Calculated properties

Crystal; Symmetry; Method; Formation enthalpy [eV/atom]
Al6CoPt5; Cmmm; DFT-PBE; -0.86